Computed values

WSeS in C2/m, no. 12 (C2/m ordering, 55% unlike pairs) was studied in rev-vdW-DF2, where its configurational energy relative to the ordered C2/m structure containing 65% unlike pairs equals 1.597 meV per atom.